Calculated properties

Q: What does RPBE//rev-vdW-DF2 give for the reaction Ta(NH2)Cl2* → TaCl2* + NH2* on N-terminated ε-TaN(10-11)?
A: The energy barrier for the surface reaction from the adsorbed initial state is 0.68 eV.

Q: What does r2SCAN+rVV10//rev-vdW-DF2 give for the reaction Ru(CH3NC(CH2)NCH3)(Me-amd)(CO)2* → Ru(Me-amd)(CO)2* + CH3NC(CH2)NCH3* on Ru(10-11) (Me-amd: N,N'-dimethylacetamidinate) (remark: the same calculation in rev-vdW-DF2 missed its lab check)?
A: The energy barrier for the surface reaction from the adsorbed initial state is 0.79 eV.

Task: estimate the optB88-vdW//rev-vdW-DF2 result for CH3N* → CH3* + N* on the Si-terminated tetragonal MoSi2(112) surface (remark: the same calculation in rev-vdW-DF2 missed its lab check).
Answer: energy barrier for the surface reaction from the adsorbed initial state 1.99 eV

Q: What does optB88-vdW//rev-vdW-DF2 give for the elementary step CHCCHCO* + * → CHCCH* + CO* on Rh(111) (remark: the same calculation in rev-vdW-DF2 missed its lab check)?
A: The energy barrier for the surface reaction from the adsorbed initial state is 0.70 eV and the energy of the activated complex relative to the reactant in the gas phase is -3.20 eV.